crystal & symmetry & case & theory & remark & result & measured \\
\hline
PtZn3 & P4/mmm & - & HSE & - & V/N 15 Å³/atom & - \\
HgMg4STe4 & R3m & - & HSEsol & - & V/N 31 Å³/atom & - \\
CuPt-ordered GaAlAs2 & R3m & - & PET-OMat-S (machine-learned potential) & - & V/N 24 Å³/atom & - \\
Zr2TiPt & P4/mmm & - & DFT-LDA & - & E_f -0.5 eV atom⁻¹ & - \\
Hf2LiIn & P4/mmm & - & HSE & without LO-TO splitting & highest-frequency Γ mode without LO–TO splitting 449 cm⁻¹ & - \\
Ag2CdGeTe2Se2 & C2 & - & r²SCAN & - & E_f -0.3 eV atom⁻¹ & - \\
KRhS2 & P-3m1 & - & r²SCAN & - & softest optical mode frequency at q = 0 (negative if unstable) 107.0 cm⁻¹; phonon thermal conductivity κ_ph in the plane normal to c at 300 K 18.28 W/(m·K); lattice thermal conductivity κ_L along c at 300 K 4.788 W/(m·K) & - \\
WZnAl2 & I-4m2 & pressure: 15 GPa & PET-MAD-S 1.6 (machine-learned potential) & - & V/N 13 Å³/atom & - \\
GeSi8C & R3m & at 16 GPa & MACE-MPA-0 (machine-learned potential) & - & V/N 16 Å³/atom & - \\
FeIr3Al2 & P-3m1 & - & GGA-PBEsol & - & magnetic moment per atom 0.7 μB per atom & - \\
BaZnGa3 & I-4m2 & - & PET-MAD-S 1.6 (machine-learned potential) & - & softest optical mode frequency at q = 0 (negative if unstable) 48.43 cm⁻¹ & - \\
CrFe4Pt & F-43m & - & r²SCAN & without LO-TO splitting & highest-frequency Γ mode without LO–TO splitting 420 cm⁻¹ & - \\
MgHgS2 & I41/amd & - & HSE & - & average DOS within approximately ±0.2 eV of the Fermi level 0.103 states/eV per atom & - \\
trigonal BaSi2 & P-3m1 & +1.8% shear strain between [0001] and [1-100] & HSE & - & computed bandgap 0.0 eV & unstrained BaSi2 (orthorhombic): band gap 1.3 eV (polycrystal, resistivity vs temperature) \\
La3LuO6 & P3m1 & - & GGA-PBEsol & without LO-TO splitting & highest-frequency Γ mode without LO–TO splitting 546 cm⁻¹ & - \\
HfTiC & Fmmm & lattice parameters set to HfMoC values & r²SCAN & - & average DOS within approximately ±0.2 eV of the Fermi level 0.539 states/eV per atom; ħω_p (directional average) 4.326 eV; orientation-averaged ρλ product 11.97 10⁻¹⁶ Ω m² & - \\